Computed values

[DFT-HSE06] V_O near the interface of orthorhombic Hf0.5Zr0.5O2 with its (100) face on amorphous SiO2, site bonded to 1 Hf and 2 Zr, 5.9 Å on the orthorhombic Hf0.5Zr0.5O2 side of interface 1 (remark: one site in one model; this method missed its lab check): vertical level above valence band of orthorhombic Hf0.5Zr0.5O2 (charge +2 to +1) = 4.81 eV, relaxation energy after the vertical transition (charge +2 to +1) = 1.17 eV, vertical level above valence band of orthorhombic Hf0.5Zr0.5O2 (charge +1 to +2) = 2.43 eV, relaxation energy after the vertical transition (charge +1 to +2) = 1.21 eV, mass-weighted displacement ΔQ between the charge states (+2/+1) = 3.7 amu^½ Å